Computed values

formula & symmetry & theory & result \\
\hline
Ta2Nb4C3N3 & P3m1 & DFT-r2SCAN & resistivity at 300 K 52.8 μΩ cm \\
K2PbI4 & C2/m & DFT-r2SCAN & lowest optical phonon at the zone centre (negative if imaginary) 35.54 cm⁻¹ \\